crystal & system & method & remark & vertical level above valence band of In0.5Ga0.5As (charge +1 to 0) [eV] & relaxation energy after the vertical transition (charge +1 to 0) [eV] & vertical level above valence band of In0.5Ga0.5As (charge 0 to +1) [eV] & relaxation energy after the vertical transition (charge 0 to +1) [eV] & mass-weighted displacement ΔQ between the charge states (+1/0) [amu^½ Å] \\
\hline
Ga vacancy near the pseudomorphic In₀.₅Ga₀.₅As/InP(001) interface & 5.2 Å into the In0.5Ga0.5As from interface 1, at a site bonded to 4 As & HSE06 & one site in one model; one charge is only metastable; the defect moves or rebonds away from this site; not converged with the cell's size; this method missed its lab check & 1.24 & 0.31 & 0.53 & 0.40 & 6.0 \\